First-principles data

| crystal | symmetry | functional | formation energy [eV per atom] |
|---|---|---|---|
| LaPtSn3 | I4mm, tetragonal | r2SCAN meta-GGA | -0.70 |
| Zr2ZnN | Cmcm, orthorhombic | r2SCAN meta-GGA | -1.15 |
| Hg2BrF3 | Cm | HSE06+D3 | -1.21 |
| SrMgGe2O6 | C2/c, monoclinic | r2SCAN meta-GGA | -2.46 |